Within PBEsol ΔSCF on r2SCAN+rVV10 geometries, a Br atom (no bond to the surface; accepting 3 H bonds from O) of reacted HBr (split into Br (with no bond to the surface) and H (on O)) on hydroxylated α-Al2O3(0001) surface with 15.3 bridging OH groups per nm² (coverage 0.73 per nm²) (remark: not checked against measurements; other products may be lower) is found to have a ΔBE(Br 3d5/2) vs. Br bonded to H in HBr(g) of -5.13 eV.